DFT results

When trigonal Zr3AsTe3 (P3m1, no. 156) is calculated with r2SCAN+rVV10, the ρ is 6.72 g/cc, the energy relative to the most stable decomposition products is 33 meV/atom, the crystal binding energy relative to isolated atoms is 5.20 eV per atom and the electronic DOS g(EF) is 0.69 per eV per atom. We ran DFT-r2SCAN on tetragonal YFe2B2 (yttrium iron boride) (I4/mmm, no. 139) and found that its ρ is 6.19 g/cc, its energy relative to the most stable decomposition products is 48 meV/atom, its crystal binding energy relative to isolated atoms is 5.51 eV per atom and its electronic DOS g(EF) is 0.33 per eV per atom. When rock salt TiN (Fm-3m, no. 225) is calculated with r2SCAN+rVV10, the ρ is 5.45 g/cc, the energy relative to the most stable decomposition products is -73 meV/atom, the crystal binding energy relative to isolated atoms is 6.88 eV per atom and the electronic DOS g(EF) is 0.40 per eV per atom. Experiment gives TiN (Fm-3m) a density of 5.4 g/cm³ (cubic, 293 K) and a cohesive energy of 6.7 eV per atom (rock-salt). When CaZn2P2 (P-3m1) is calculated with r2SCAN+rVV10, the ρ is 4.11 g/cc, the energy relative to the most stable decomposition products is -105 meV/atom and the crystal binding energy relative to isolated atoms is 3.38 eV per atom. When ScPtZn2 (Pmmn) is calculated with DFT-r2SCAN, the ρ is 9.88 g/cc, the energy relative to the most stable decomposition products is 24 meV/atom, the crystal binding energy relative to isolated atoms is 3.92 eV per atom and the electronic DOS g(EF) is 0.39 per eV per atom. We ran rev-vdW-DF2 on monoclinic Ta2Te3 (tantalum telluride) (C2/m, no. 12) and found that its ρ is 9.43 g/cc, its energy relative to the most stable decomposition products is -9 meV/atom and its electronic DOS g(EF) is 0.48 per eV per atom. When triclinic ordered Mg0.75Zn0.25Te (P1, no. 1) is calculated with r2SCAN+rVV10, the ρ is 4.20 g/cc and the crystal binding energy relative to isolated atoms is 3.04 eV per atom. We ran DFT-r2SCAN on triclinic Y11FeF36 (yttrium iron fluoride) (P1, no. 1) and found that its ρ is 5.22 g/cc, its energy relative to the most stable decomposition products is 53 meV/atom and its crystal binding energy relative to isolated atoms is 5.98 eV per atom. We ran r2SCANh on BeSn7Nb8O28 (C2) (no spin) and found that its ρ is 5.35 g/cc. When trigonal LaAl2Si2 (lanthanum aluminum silicide) (P-3m1, no. 164) is calculated with r2SCAN+rVV10, the ρ is 3.82 g/cc, the energy relative to the most stable decomposition products is -2 meV/atom, the crystal binding energy relative to isolated atoms is 4.73 eV per atom and the electronic DOS g(EF) is 0.36 per eV per atom. We ran r2SCAN+rVV10 on monoclinic Na3MoN3 (sodium molybdenum nitride) (Cc, no. 9) and found that its ρ is 3.30 g/cc, its energy relative to the most stable decomposition products is -58 meV/atom and its crystal binding energy relative to isolated atoms is 3.96 eV per atom. When hexagonal Ti3C2As (P63/mmc, no. 194) is calculated with DFT-r2SCAN, the ρ is 5.51 g/cc, the energy relative to the most stable decomposition products is -6 meV/atom, the crystal binding energy relative to isolated atoms is 6.36 eV per atom and the electronic DOS g(EF) is 0.57 per eV per atom. When monoclinic Cu8Hg4TcSi3Te8Se8 (C2, no. 5) is calculated with r2SCAN+rVV10, the ρ is 6.57 g/cc, the energy relative to the most stable decomposition products is 86 meV/atom and the crystal binding energy relative to isolated atoms is 3.27 eV per atom. We ran DFT-r2SCAN on trigonal intermetallic Ni2Pt7 (P-31m, no. 162) and found that its ρ is 18.79 g/cc, its energy relative to the most stable decomposition products is -3 meV/atom, its crystal binding energy relative to isolated atoms is 5.55 eV per atom and its electronic DOS g(EF) is 0.65 per eV per atom. When YMg4Cu (Cmmm) is calculated with DFT-r2SCAN, the ρ is 3.15 g/cc, the energy relative to the most stable decomposition products is -3 meV/atom, the crystal binding energy relative to isolated atoms is 2.61 eV per atom and the electronic DOS g(EF) is 0.49 per eV per atom. We ran r2SCAN+rVV10 on MgInGaS4 (I-4) and found that its ρ is 3.46 g/cc, its energy relative to the most stable decomposition products is 39 meV/atom and its crystal binding energy relative to isolated atoms is 3.86 eV per atom. When tetragonal intermetallic NbAuAl2 (P4/mmm, no. 123) is calculated with DFT-r2SCAN, the ρ is 8.75 g/cc, the energy relative to the most stable decomposition products is 178 meV/atom, the crystal binding energy relative to isolated atoms is 4.57 eV per atom and the electronic DOS g(EF) is 0.34 per eV per atom. When KV3O8 (P21/m) is calculated with DFT-r2SCAN, the ρ is 3.33 g/cc, the energy relative to the most stable decomposition products is -7 meV/atom and the crystal binding energy relative to isolated atoms is 5.64 eV per atom. When triclinic Gd3AuO6 (gadolinium gold oxide) (P-1, no. 2) is calculated with DFT-r2SCAN, the ρ is 9.01 g/cc, the energy relative to the most stable decomposition products is -13 meV/atom and the crystal binding energy relative to isolated atoms is 6.14 eV per atom. We ran DFT-r2SCAN on monoclinic Rb2InGe4As7 (Cm, no. 8) (spin-restricted) and found that its ρ is 4.48 g/cc and its crystal binding energy relative to isolated atoms is 3.09 eV per atom. We ran DFT-r2SCAN on tetragonal intermetallic Dy5Zn3 (I4/mcm, no. 140) and found that its ρ is 8.31 g/cc, its energy relative to the most stable decomposition products is 45 meV/atom and its electronic DOS g(EF) is 0.70 per eV per atom. We ran DFT-r2SCAN on orthorhombic Ga2GeO5 (Pnnm, no. 58) and found that its ρ is 4.94 g/cc, its energy relative to the most stable decomposition products is 14 meV/atom and its crystal binding energy relative to isolated atoms is 4.94 eV per atom. Experiment gives it a density of 4.98 g/cm³. We ran r2SCAN+rVV10 on orthorhombic CdBe2Te3 (cadmium beryllium telluride) (Cmc21, no. 36) and found that its ρ is 5.49 g/cc and its crystal binding energy relative to isolated atoms is 3.22 eV per atom. When orthorhombic BeHfTe (beryllium hafnium telluride) (Cmcm, no. 63) is calculated with DFT-r2SCAN, the ρ is 8.43 g/cc, the energy relative to the most stable decomposition products is -35 meV/atom, the crystal binding energy relative to isolated atoms is 4.82 eV per atom and the electronic DOS g(EF) is 0.23 per eV per atom. We ran DFT-r2SCAN on tetragonal NiBe8Ge3Si4P16 (I-4, no. 82) and found that its ρ is 2.94 g/cc, its energy relative to the most stable decomposition products is 63 meV/atom and its crystal binding energy relative to isolated atoms is 4.08 eV per atom. We ran HSEsol on monoclinic Ca7MgSc16Se32 (calcium magnesium scandium selenide) (C2/m, no. 12) (spin-restricted) and found that its ρ is 4.31 g/cc. We ran r2SCAN+rVV10 on hemimorphite (Zn4Si2O7(OH)2·H2O) and found that its ρ is 3.52 g/cc, its energy relative to the most stable decomposition products is 17 meV/atom and its crystal binding energy relative to isolated atoms is 4.62 eV per atom. In experiments on Zn4Si2O7(OH)2·H2O (Imm2), the density is 3.48 g/cm³ (hemimorphite). When orthorhombic CuMgVO4 (copper magnesium vanadium oxide) (Cmcm, no. 63) is calculated with DFT-r2SCAN, the ρ is 4.40 g/cc, the energy relative to the most stable decomposition products is 18 meV/atom and the crystal binding energy relative to isolated atoms is 5.36 eV per atom. We ran r2SCAN+rVV10 on orthorhombic intermetallic Sr3Cu4Zn4 (Immm, no. 71) and found that its ρ is 5.60 g/cc, its energy relative to the most stable decomposition products is 45 meV/atom, its crystal binding energy relative to isolated atoms is 2.77 eV per atom and its electronic DOS g(EF) is 0.52 per eV per atom. When CaPt2Zn4 (P42/mnm) is calculated with DFT-r2SCAN, the ρ is 9.69 g/cc, the energy relative to the most stable decomposition products is -9 meV/atom, the crystal binding energy relative to isolated atoms is 3.41 eV per atom and the electronic DOS g(EF) is 0.29 per eV per atom. When orthorhombic Pr2CrN3 (praseodymium chromium nitride) (Immm, no. 71) is calculated with r2SCAN+rVV10, the ρ is 7.08 g/cc, the energy relative to the most stable decomposition products is 68 meV/atom and the electronic DOS g(EF) is 0.25 per eV per atom. When monoclinic Na4GaTiGe2O8(PO4) (Cc, no. 9) is calculated with DFT-r2SCAN, the ρ is 3.74 g/cc, the energy relative to the most stable decomposition products is 50 meV/atom and the crystal binding energy relative to isolated atoms is 4.98 eV per atom.